First-principles data

## amorphous Al2O3 with 7.2 OH per nm², inhibitor layer of butylamine (bound by BuNH2 + OH* → C4H10N* + H2O), 1.11 nm² cell
rev-vdW-DF2//r2SCAN+rVV10 results
remark: r2SCAN+rVV10 missed its lab check on layers' densities and losses; one patch of a glass that a learned potential made; some protons have moved; the full layer is unfavourable at 200 °C and 100 Pa; the slab has a lower form
reaction energy per added molecule from 2.7 to 3.6 per nm²: 0.27 eV
reaction energy per added molecule from 3.6 to 4.5 per nm²: 0.53 eV

## pseudomorphic V film on Fe(110)
RPBE results
remark: the same calculation in r2SCAN+rVV10 missed its lab check on wetting
ΔE per atom for adding monolayer 1 from unstrained bulk metal (< 0 for wetting): 0.08 eV
energy cost per atom of growing monolayer 2 from strain-free bulk metal: -0.09 eV
energy cost per atom of growing monolayer 3 from strain-free bulk metal: 0.05 eV
difference in surface energy between the 1 ML-covered and clean substrate, film atoms referenced to the bulk metal: 0.21 J/m^2
binding energy per atom of the first monolayer relative to free atoms (positive = bound): 4.76 eV
energy cost per atom of placing the first monolayer in the second layer, with the substrate's top layer above it: -0.25 eV

## amorphous Si3N4 surface with 4.3 NH2 nm⁻² and 4.3 NH nm⁻², reaction N-H* + GeCl4 → N-GeCl3* + HCl, lateral cell area 1.16 nm², under 10 Pa of gas
transition-state theory on ωB97M-V//r2SCAN+rVV10 results
remark: r2SCAN+rVV10 missed its lab check on sticking probabilities; includes a surface proton's move; its edge-sharing tetrahedra may be unusually reactive; one patch of a glass that a learned potential made; the adsorbed by-product has given its proton to another atom; the slab has a lower form
log10 of the net rate per site in s⁻¹ at 150 °C, ignoring competing reactions: 1.5
log10 of the net rate per site in s⁻¹ at 250 °C, ignoring competing reactions: 1.1
log10 of the net rate per site in s⁻¹ at 350 °C, ignoring competing reactions: 0.7
log10 of the net rate per site in s⁻¹ at 450 °C, ignoring competing reactions: 0.5

## a-GaZnO (Ga:Zn = 1:5), O atom (bonded to 1 Ga and 3 Zn; to 1 Ga and 2 Zn without the defect; 2.72 Å from the defect) at an O vacancy holding one H (charge -1; as H on metal; the missing O was bonded to 1 Ga and 2 Zn; nearest metals Zn at 1.8 Å, Zn at 2.1 Å, Zn at 2.7 Å, Zn at 2.7 Å and Ga at 2.9 Å)
HSE06 on r2SCAN geometries results
remark: such values missed their lab check; a learned potential made the glass; metals trap two of the electrons, and in HSE06 such forms are almost never as stable as charge +1
oxygen-17 quadrupolar coupling C_Q: 2.60 MHz

## In-Ga-Zn oxide (amorphous, 10:1:1 metal atomic ratio), O atom (neighbours In at 2.09 Å (which has 3 O), In at 2.20 Å (5 O), In at 2.27 Å (6 O), In at 2.31 Å (6 O); 3.32 Å from the defect) at an O vacancy (charge +1; the missing O was bonded to 3 In; nearest metals In at 1.7 Å, In at 2.1 Å, In at 2.7 Å, In at 3.0 Å and In at 3.5 Å)
HSE06 on r2SCAN geometries results
remark: a learned potential made the glass; the structure isn't a minimum in HSE06; this form is never the stable one in HSE06
s-orbital spin population in the atom's PAW sphere: 0.004 electrons
spin-up minus spin-down p occupancy of the atom's PAW sphere: 0.058 electrons

## ZrN (space group Fm-3m, #225), Cl at an interstitial site (Cl_i), most stable site, Cl takes a site of N and pushes that atom out, Cl next to 4 N and 6 Zr, host N displaced off the lattice sites
r2SCAN results
remark: rough, from a coarse k-mesh
relaxation volume: 23.2 Å³

## O_i in a-Ga-Zn-O (Ga:Zn = 1:2), at a site where it rests at charge 0 as a peroxide ion, with O bonded to Zn at 1.97 Å, Ga at 2.21 Å, Zn at 2.24 Å, and O bonded to Zn at 1.93 Å, Zn at 2.00 Å
HSE06 (relaxed in HSE06) results
remark: a learned potential made the glass; not checked against measurements, and a related check on crystals missed; the RPA puts such levels lower in energy; one site in one model; includes a lasting rearrangement of the glass
(0/-2) defect level below the bottom of the conduction band: 1.16 eV

## low-density non-crystalline InGaZnO4 (mass density 5.24 g/cm³), O atom (bonded to 2 In and 1 Zn; 3.96 Å from the defect) at interstitial H (charge +1; as a hydroxyl; nearest metals Zn at 2.7 Å, Zn at 2.7 Å, Zn at 2.7 Å, Zn at 3.5 Å and In at 3.8 Å)
r2SCAN results
remark: not checked against measurements; a learned potential made the glass; without the cell's charged background, about 0.2 eV higher per unit of positive charge; with the core hole its sign may differ
initial-state O 1s core-level binding energy shift relative to the O average in the defect-free film: -0.63 eV
change in the atom's initial-state O 1s binding energy on introducing the defect: 0.21 eV